Computed values

Within r2SCAN+rVV10//rev-vdW-DF2, atomic F adsorbed on Rh(211) (remark: the same calculation in rev-vdW-DF2 missed its lab check; the slab's lower magnetic state isn't used) is found to have an adsorption energy, with more negative values meaning stronger binding of -4.25 eV and an energy of formation from HF(g) and H2(g) of -0.58 eV. A Cl atom (bonded to Ta; Cl-Ta 2.32 Å; one of 4 alike) of intact adsorbed TaCl5 on (101) face of alpha-cristobalite SiO2 with 2.4 O-bound trimethylsilyl groups and 2.4 OH groups per square nanometre (at a coverage of 0.61/nm²) was studied in r2SCAN ΔSCF on r2SCAN+rVV10 geometries (remark: not checked against measurements; one of several forms of this termination), where its Cl 2p3/2 BE relative to that of Cl bound to Ta in TaCl5 vapor (2.27 Å from the adjacent heavy atom) equals -2.31 eV, its initial-state part of the Cl 2p3/2 shift (relative to Cl bonded to Ta in gaseous TaCl5, 2.27 Å from its heavy neighbour) equals -1.37 eV and its final-state (screening) part of the Cl 2p3/2 shift (relative to Cl bonded to Ta in gaseous TaCl5, 2.27 Å from its heavy neighbour) equals -0.94 eV. Within r2SCAN-D4//ωB97X-D3(BJ), gaseous Cu(OH)(Me-amd)⁺ (triplet, cation of: (N,N'-dimethylacetamidinato)(hydroxo)copper) (remark: the singlet is spin-contaminated, so the true gap is probably about twice this; a ground state's spin is unsure) is found to have a singlet energy relative to the triplet (without ZPE) of 0.11 eV. An O atom (bonded to 1 In, 2 Ga and 1 Zn; 3.28 Å from the defect) at an O vacancy (charge 0; the missing O was bonded to 1 In, 1 Ga and 1 Zn; nearest metals Ga at 1.8 Å, In at 2.1 Å, Zn at 2.4 Å, Ga at 2.8 Å and Ga at 3.2 Å) in amorphous InGaZnO4 was studied in r²SCAN (remark: not checked against measurements; a learned potential made the glass; it may ionize in a larger cell; with the core hole its sign may differ), where its O 1s BE shift (initial state only) vs. mean O BE of the defect-free film equals 0.50 eV and its initial-state oxygen 1s core-electron binding energy minus that of the same atom without the defect equals 0.03 eV. MoOI2* dissociation to MoOI* + I* over the hexagonal MoSi2(10-11) surface with Si termination was studied in harmonic transition-state theory on RPBE//rev-vdW-DF2 (remark: the surface itself rearranges; the barrier may be too low, as DFT didn't follow the whole path), where its log10 of the site-normalized backward rate constant in s⁻¹ at unit coverages, 300 °C equals 8.1. EtOH adsorbed on β-Si3N4(0001) with 6.0 F and 6.0 NH per nm² (molecular adsorption, coverage 0.67 nm⁻²) was studied in r2SCAN+rVV10 (remark: not checked against measurements), where its Ead (negative values indicate attraction to the surface) equals -0.58 eV. Within RPBE, the V_{N}–F_{N} pair in rock-salt TiN (in the energetically most favorable arrangement on its migration route) (remark: a rival form or path lies close; not checked against measurements) is found to have a relaxation volume ΔV_rel of 5.0 Å³. the reaction Pt(C2H4)(CO)3(g) → Pt(C2H4)(CO)2(g) + CO(g) was studied in r2SCAN-D4//ωB97X-D3(BJ) (remark: not checked against measurements), where its ΔE_diss(0 K) equals 0.40 eV. Within PBE0-D3(BJ)//ωB97X-D3(BJ), the gas-phase ion-pair formation e⁻ + BH2(tBu) → BH2⁻ + tBu⁺ + e⁻ (remark: not checked against measurements; a ground state's spin is unsure) is found to have a thermochemical threshold at 0 K of 10.23 eV. Within r²SCAN, wurtzite AlN alloyed with Zn and Mo at 6.25% and 2.08% of the cation sites, respectively (stress-free, single Al44Zn3MoN48 special quasirandom structure, collective polarization reversal through the hexagonal-BN-like intermediate) (remark: the same calculation in r2SCAN+rVV10 missed its lab check; real films switch at far lower fields) is found to have an Ec (intrinsic, max. path slope, forward) of 28.6 MV/cm and an intrinsic Ec from the steepest slope of the path (backward) of 29.4 MV/cm. The reaction H* + H* → H2(g) (recombinative desorption) with one atom from each of two neighbouring top atoms that aren't dimerised (GeH-H and GeH-H) on hydrogen-terminated Si(001)-2×1 surface (slab model with a 2.36 nm² lateral cell) was studied in transition-state theory on r2SCAN+rVV10 (remark: this method missed its lab check on barriers; a lower path may exist), where its common logarithm of the reaction rate constant over the barrier (s⁻¹) at T = 400 °C equals -0.4, its common logarithm of the reaction rate constant over the barrier (s⁻¹) at T = 600 °C equals 3.3, its common logarithm of the reaction rate constant over the barrier (s⁻¹) at T = 800 °C equals 5.6 and its common logarithm of the reaction rate constant over the barrier (s⁻¹) at T = 1000 °C equals 7.2. Within r2SCAN+rVV10, the reaction SiMe3(NMe2) → SiMe3* + NMe2* (dissociative adsorption) on bare MgO(100) (1.41 nm² cell) is found to have a Si-O internuclear distance across the new bond in the optimized product structure of 1.70 angstrom and a N-Mg internuclear distance across the new bond in the optimized product structure of 2.08 angstrom. Within r2SCAN ΔSCF on r2SCAN+rVV10 geometries, an O atom (bonded to H and C) of intact adsorbed EtCOOH on pristine Ir(111) (at a coverage of 0.98/nm²) (remark: not checked against measurements) is found to have a core-level O 1s binding-energy shift (relative to O bonded to H and C in gaseous EtCOOH, after adding the adsorbate-free surface's work function) of -1.35 eV, an initial-state part of the O 1s shift (relative to O bonded to H and C in gaseous EtCOOH, after adding the adsorbate-free surface's work function) of 1.58 eV and a final-state (screening) part of the O 1s shift (relative to O bonded to H and C in gaseous EtCOOH, after adding the adsorbate-free surface's work function) of -2.93 eV. CH2OH(a) → HCHO(a) + H(a) on the W(110) facet was studied in harmonic transition-state theory on RPBE//rev-vdW-DF2, where its log10 of the forward rate coefficient in s⁻¹ at 200 °C equals 9.2, its log10 of the forward rate coefficient in s⁻¹ at 300 °C equals 9.9, its log10 of the forward rate coefficient in s⁻¹ at 400 °C equals 10.4 and its log10 of the site-normalized backward rate constant in s⁻¹ at unit coverages, 300 °C equals -1.2. oxygen vacancy in amorphous In–Zn–O (In:Zn = 1:1) was studied in HSE06 (relaxed in HSE06) (remark: a learned potential made the glass; not checked against measurements), where its inter-site standard deviation of the lowest single-step vacancy migration energy, charge +2 equals 0.39 eV. The reaction O-H* + HfCl4 → O-HfCl3* + HCl at a full inhibitor layer of 2,2,6,6-tetramethyl-3,5-heptanedione (enol) (bound by Hthd + OH* → C11H19O2* + H2O; 1.7 per nm²), less one molecule per cell, on amorphous HfO2 with 6.7 OH per nm² (1.19 nm² cell) was studied in r2SCAN+rVV10 (remark: an unconfirmed saddle; one patch of a glass that a learned potential made), where its Bader charge of the reacting O atom at the transition state equals -1.33 e, its Bader charge of the reacting H atom at the transition state equals 0.37 e, its Bader charge of the reacting Hf atom at the transition state equals 2.58 e and its Bader charge of the reacting Cl atom at the transition state equals -0.38 e.